{"compound": "Im-3m V(110)/Ia-3 Gd2O3(110) Schottky contact, lattice match 2", "method": "r²SCAN+rVV10 with HSE06 band edges", "remark": "this method failed a lab check: a barrier's change between two metals on one substrate; 4f levels left out", "electron barrier height [eV]": 0.917, "hole barrier height [eV]": 4.47}
{"compound": "MgAl2S4/MoSTe bilayer", "method": "HSE06 with r²SCAN's spin-orbit shift", "theoretical Eg(MoSTe) [eV]": 1.49, "theoretical Eg(MgAl2S4) [eV]": 3.02}
{"compound": "film of Imma BaAg2(112) on Pm-3m Sr3BiN(110)", "method": "r²SCAN+rVV10", "smallest cross-interface atomic separation [Å]": 2.23, "interface dipole (ID) [eV]": 1.38}
{"compound": "Pbam Bi2Al4O9(010) grown on F-43m GaP(110)", "method": "r²SCAN+rVV10 with HSE06 band edges", "valence band offset of Bi2Al4O9 with respect to GaP [eV]": -1.98, "conduction band offset of Bi2Al4O9 with respect to GaP [eV]": -0.331}
{"compound": "R-3m CaCN2(11-20) on P42/mnm SnO2(100)", "method": "r²SCAN+rVV10", "W_sep [J/m^2]": 0.775, "smallest cross-interface atomic separation [Å]": 2.18, "interface dipole (ID) [eV]": -1.84}
{"compound": "Fm-3m Tl2PtCl6(111) grown on R-3m KTbS2(0001)", "method": "r²SCAN+rVV10 with HSE06 band edges", "remark": "4f levels left out", "valence band offset of Tl2PtCl6 with respect to KTbS2 [eV]": -1.91, "conduction band offset of Tl2PtCl6 with respect to KTbS2 [eV]": -2.49}
{"compound": "film of P-6m2 NbN(10-10) on I4/mmm Ba4Sb2O(001)", "method": "r²SCAN+rVV10", "smallest cross-interface atomic separation [Å]": 2.70, "interface dipole (ID) [eV]": 1.80}
{"compound": "HfSiO4", "space_group": "I41/amd", "method": "DD-r²SCANH with spin-orbit coupling", "Eg^dir − Eg (DD-r2SCANH) [eV]": 0.40}
{"compound": "film of Fm-3m LaN(100) on Fm-3m SrO(100)", "method": "r²SCAN+rVV10", "W_sep [J/m^2]": 1.43, "smallest cross-interface atomic separation [Å]": 2.65, "interface dipole (ID) [eV]": 1.04}
{"compound": "Fm-3m Cu(100)/Cmcm TlI(010) Schottky contact", "method": "r²SCAN+rVV10 with HSE06 band edges", "remark": "this method failed a lab check: a barrier's change between two metals on one substrate", "electron barrier height [eV]": 0.624, "hole barrier height [eV]": 1.63}
{"compound": "Dy deposited on InAlP2(110)", "method": "r2SCAN", "areal energy density of the interface [J/m^2]": -3.82}
{"compound": "film of Fm-3m LaSe(100) on I4/mmm BaO2(110), lattice match 2", "method": "r²SCAN+rVV10", "smallest cross-interface atomic separation [Å]": 2.18, "interface dipole (ID) [eV]": 1.51}
{"compound": "film of P63/mmc Al5C3N(0001) on P63/mmc WSe2(0001), lattice match 2", "method": "r²SCAN+rVV10", "W_sep [J/m^2]": 0.395, "smallest cross-interface atomic separation [Å]": 3.23, "interface dipole (ID) [eV]": -0.0650}
{"compound": "film of Pnnm FeP2(010) on I-42d CuInSe2(101)", "method": "r²SCAN+rVV10", "W_sep [J/m^2]": 0.787, "smallest cross-interface atomic separation [Å]": 2.23, "interface dipole (ID) [eV]": 0.325}
{"compound": "SrHf0.75Ti0.25O3/Ba0.5Sr0.5ZrO3 heterostructure, pseudomorphic on Ba0.5Sr0.5Zr0.75Sn0.25O3(001)", "method": "a dielectric-dependent hybrid + spin-orbit coupling", "valence band offset of SrHf0.75Ti0.25O3 with respect to Ba0.5Sr0.5ZrO3 [eV]": 0.186, "theoretical Eg(SrHf0.75Ti0.25O3) [eV]": 4.72, "theoretical Eg(Ba0.5Sr0.5ZrO3) [eV]": 5.49}
{"compound": "film of Immm Li2PdO2(001) on P3221 SiO2(10-11), lattice match 2", "method": "r²SCAN+rVV10", "smallest cross-interface atomic separation [Å]": 1.63}
{"compound": "Fm-3m NiO(100) grown on Pnma SrSnO3(010)", "method": "r²SCAN+rVV10 with HSE06 band edges", "valence band offset of NiO with respect to SrSnO3 [eV]": 1.06, "conduction band offset of NiO with respect to SrSnO3 [eV]": 2.11}
{"compound": "I4mm BaSrTi2O6(110) [perovskite (100)] grown on F-43m BN(100)", "method": "r²SCAN+rVV10 with HSE06 band edges", "valence band offset of BaSrTi2O6 with respect to BN [eV]": -1.34, "conduction band offset of BaSrTi2O6 with respect to BN [eV]": -3.82}
{"compound": "film of Im-3m V(111) on P-3m1 SnS2(0001)", "method": "r²SCAN+rVV10", "smallest cross-interface atomic separation [Å]": 2.29, "interface dipole (ID) [eV]": -1.63}
{"compound": "film of Fm-3m Ag(110) on P21/m NbSe3(001)", "method": "r²SCAN+rVV10", "W_sep [J/m^2]": 1.07, "smallest cross-interface atomic separation [Å]": 2.57, "work function difference (Ag minus NbSe3) [eV]": -1.10}
{"compound": "I4/mmm Mn2Au(001) on R-3m NaTlO2(10-14)", "method": "r²SCAN+rVV10 with HSE06 band edges", "remark": "this method failed a lab check: a barrier's change between two metals on one substrate", "electron barrier height [eV]": -0.578, "hole barrier height [eV]": 2.40}
{"compound": "Pnnm RuP2(101) on P63/mmc CuAlO2(10-10), fit 2", "method": "r²SCAN+rVV10", "W_sep [J/m^2]": 1.00, "smallest cross-interface atomic separation [Å]": 1.88, "interface dipole (ID) [eV]": 0.582}
{"compound": "ZrTi2Ni", "space_group": "Cmcm", "method": "r2SCAN", "theoretical density [g/cm³]": 6.02, "energy relative to competing phases [meV/atom]": 16, "cohesive energy [eV per atom]": 5.15, "density of states at the Fermi level [per eV per atom]": 0.65}
{"compound": "film of Fm-3m CoSi2(110) on F-43m CdSe(110)", "method": "r²SCAN+rVV10", "smallest cross-interface atomic separation [Å]": 2.39, "interface dipole (ID) [eV]": 0.421}